DFT results

Pb₂SnSrTe₄ (No. 123) / DD-r2SCANH / computed band gap: 1.1 eV
In2TeS (Ima2) / r2SCAN-L (remark: doubtful: the cell and its end members may not have kept one structure) / energy of mixing from InTe and InS in the I4/mcm structure: 24.71 meV/atom
Pt₃U (0001) (No. 194), 9.9 Å thick / MVS (remark: doubtful) / work function: 4.3 eV
BiGaTe₂ (No. 166), sulfur dopant on a tellurium site (S(Te)), 1 of 14 replaced / r2SCAN (remark: doubtful) / substitution energy: -0.2 eV
CuPt₅ (110) (No. 123), 3.9 Å thick / r2SCAN / work function: 5.7 eV
PdSb₂Zr, (100)-oriented film, thickness t ≈ 8 Å (ordered-cell indices) / LDA / density of states within about 0.2 eV of the Fermi level: 0.676 states/eV per atom
Ca₃Se₄Sn, (110)-oriented film, roughly 12 Å in thickness, a {100} face of the cubic parent, outermost calcium substituted with zinc / r2SCAN / computed smallest direct gap: 0.591 eV
IrRh₆Zn (No. 123), ruthenium dopant on a rhodium site (Ru(Rh)) (next to 4 Ir and 8 Rh), 1 of 24 replaced / HSE06 / density of states within about 0.4 eV of the Fermi level: 0.635 states/eV per atom
O₄OsRb₂ (101) (No. 121), 10.2 Å thick / HSE06 / computed band gap: 2.5 eV
CsCl-type InPd / r2SCAN+SOC / density of states within about 0.4 eV of the Fermi level: 0.340 states/eV per atom
Cs₂PbSn₂Te₄ (No. 12), neutral interstitial lead (Pbᵢ), simulation box of 27 atoms / PBEsol / computed widest gap near the Fermi level: 0.402 eV / computed gap between filled and empty levels: 0.402 eV
CrNbO₆Sr₂ (No. 12), neutral interstitial oxygen (Oᵢ), simulation box of 30 atoms / r2SCAN (remark: not the ground state) / net spin moment of the cell: 9 μB / largest spin moment on one atom: 2.471 μB
SeS (selenium monosulfide) (No. 19), tellurium dopant on a selenium site (Te(Se)) (site 2 of 2), 1 of 16 replaced / M05 / computed widest gap near the Fermi level: 2.923 eV / computed gap between filled and empty levels: 2.923 eV
CuTa₂O₆ (copper(II) tantalate) (No. 2) / r2SCAN+SOC (remark: not the ground state) / magnetic moment: 0.1 μB per atom
A15 triniobium germanide, manganese dopant on a niobium site (Mn(Nb)), 1 of 24 replaced / PET-OMat-S (machine-learned potential) / substitution energy: 0.5 eV
Co4N (Pm-3m), Mg substituting for Co (12-fold site), 12.5% Mg / LDA / density of states within about 0.4 eV of the Fermi level: 1.042 states/eV per atom / spin polarisation near the Fermi level: -41.13 % / net spin moment of the cell: 8.757 μB / largest spin moment on one atom: 1.861 μB
WTi2VC4 (C2/m), (010) surface, 7.5 Å film / PBEsol / surface energy: 3.5 J/m²
PtSc₆Sn₂ (No. 157), cadmium dopant on a tin site (Cd(Sn)), 1 of 12 replaced / PET-OMat-S (machine-learned potential) / substitution energy: 1.2 eV
S₅Te₃W₄ (No. 6) / HSE06+D3(BJ) / volume: 20 Å³ per atom
Sb₃Se₈V (No. 166), 2D sheet, 2 ML / HSE06+D3(BJ) / computed band gap: 0.0 eV
AlAuS₂ (010) (No. 13), 7.1 Å thick / HSE06 / computed band gap: 2.7 eV
Hf₃STe₅ (No. 156), antimony dopant on a tellurium site (Sb(Te)) (site 5 of 5), 1 of 20 replaced / HSE06+D3(BJ) (remark: doubtful: it includes the strain energy of another functional's geometry) / substitution energy: 1.6 eV
Mo₂V (110) (No. 63), 12.0 Å thick / HSE06 / work function: 3.7 eV
Fe₂O₆SrZr (110) (No. 31), 8.8 Å thick / PBEsol (remark: not the ground state) / density of states within about 0.2 eV of the Fermi level: 0.339 states/eV per atom / spin polarisation near the Fermi level: -94.76 % / largest spin moment on one atom: 3.465 μB